Nickel on the copper site (NiCu) in B6CuSi in Cmce was studied in the study of a defect (r2SCAN, against HSE06's band edges), where its defect's formation energy in mid-gap, under the growth that favours it equals 1.12 eV.

A (210) slab of CNNdTh in P4/nmm was studied in r2SCAN, where its work function equals 2.33 eV.